First-principles data

[LAK on r²SCAN geometries] amorphous phase of InGaZnO4 (3 K/ps quench), O atom (bonded to 1 In, 1 Ga and 2 Zn; 2.57 Å from the defect) at interstitial H (charge -1; as H on metal; nearest metals Zn at 1.8 Å, Zn at 2.0 Å, Ga at 2.0 Å, Ga at 2.8 Å and Zn at 3.1 Å) (remark: such values missed their lab check; a learned potential made the glass; usually not the lowest form at this charge): C_Q (e²qQ/h) of ¹⁷O = -1.54 MHz